## CrGdAs30Te16Se32 (#8)
r2SCAN+rVV10 results
enthalpy of formation: -0.2 eV atom⁻¹